Calculated properties

OH adsorbed on hydroxylated β-Ga2O3(010), with 5.8 terminal OH and 5.8 bridging OH per nm² (0.73 intact molecules per nm²) was studied in r²SCAN+rVV10, where its surface deformation energy equals 0.41 eV, its adsorbate deformation energy equals 0.00 eV, its interaction energy of the deformed adsorbate and surface equals -1.51 eV, its nonlocal dispersion component of E_ads equals -0.14 eV, its zero-point vibrational energy difference upon adsorption equals 0.12 eV and its highest harmonic wavenumber of the adsorbate equals 3508 cm⁻¹.

HF adsorbed on the α-cristobalite SiO₂ (101) surface with 2.4 OSiMe3 nm⁻² and 2.4 OH nm⁻² (0.61 intact molecules per nm²) was studied in r²SCAN+rVV10 (remark: one of several forms of this termination), where its surface deformation energy equals 0.11 eV, its adsorbate deformation energy equals 0.03 eV, its interaction energy of the deformed adsorbate and surface equals -0.82 eV, its nonlocal dispersion component of E_ads equals -0.10 eV, its zero-point vibrational energy difference upon adsorption equals 0.08 eV and its highest harmonic wavenumber of the adsorbate equals 3373 cm⁻¹.

Within r²SCAN+rVV10, ZnEt2 adsorbed on aminated monoclinic HfO2(001), with 3.8 bridging NH2 and 3.8 bridging OH per nm² (0.95 intact molecules per nm²) (remark: the surface is metastable, as it has a lower form) is found to have a surface deformation energy of 0.08 eV, an adsorbate deformation energy of 0.18 eV, an interaction energy of the deformed adsorbate and surface of -1.39 eV and a nonlocal dispersion component of E_ads of -0.53 eV.

NO adsorbed on amorphous Al2O3 with 7.2 F per nm² (coverage 0.90 per nm², intact) was studied in r²SCAN+rVV10 (remark: one small patch, and a learned potential made the glass; the surface is metastable, as it has a lower form), where its surface deformation energy equals 0.09 eV, its adsorbate deformation energy equals 0.00 eV, its interaction energy of the deformed adsorbate and surface equals -0.64 eV, its nonlocal dispersion component of E_ads equals -0.10 eV, its zero-point vibrational energy difference upon adsorption equals 0.04 eV and its highest harmonic wavenumber of the adsorbate equals 1992 cm⁻¹.